Within r2SCAN, the 189Os Mössbauer spectrum of SrPb2OsO6 (space group P21/c) is found to have an osmium isomer shift δIS (rel. to Ir-189 source) of -0.80 mm/s.

Within r2SCAN, the 189Os Mössbauer spectrum of EuOs2P2 (space group I4/mmm) is found to have an osmium isomer shift δIS (rel. to Ir-189 source) of 0.72 mm/s.

The 189Os Mössbauer parameters of Ag3OsI2F6 (space group No. 12) was studied in r2SCAN, where its osmium isomer shift δIS (rel. to Ir-189 source) equals 0.26 mm/s.

The 189Os Mössbauer parameters of ScFeOs (space group No. 74) was studied in r2SCAN, where its osmium isomer shift δIS (rel. to Ir-189 source) equals -1.70 mm/s.